DFT results

Calculations on monoclinic (P21/c) HfO2 with Mg on 3.12% of the cation sites and compensating vacancies on 1.56% of the O sites (clamped to the polar phase's (001) plane at 0% biaxial strain, in its own lowest orientation, one quasi-random Hf31MgO63 cell) with r2SCAN+rVV10 yield a Born effective charge Z* of Mg (average) of 2.27 e, a Born effective charge Z* of Hf (average) of 5.10 e and a Born effective charge Z* of O (average) of -2.55 e.

With r2SCAN+rVV10, we obtain for monoclinic (P21/c) Hf0.5Zr0.5O2 with Mg on 3.12% of the cation sites and compensating vacancies on 1.56% of the O sites (clamped to the polar phase's (001) plane at -2% biaxial strain, in its own lowest orientation, one quasi-random Zr16Hf15MgO63 cell) a Born effective charge Z* of Mg (average) of 2.26 e, a Born effective charge Z* of Hf (average) of 5.15 e, a Born effective charge Z* of Zr (average) of 5.24 e and a Born effective charge Z* of O (average) of -2.59 e.